According to PBEsol, interstitial O at the asymmetric 35.4° grain boundary (1 -4 1)/(-11 -4 5) (Σ27) in bcc Mo (site ranked 83 of 87 from the most stable by a learned potential, 0.79 solute atoms per nm²) (remark: not checked against measurements; it moved off that site as it relaxed) has an energy change on moving the solute from its most stable site in bulk Mo to this site (negative if bound) of -0.84 eV.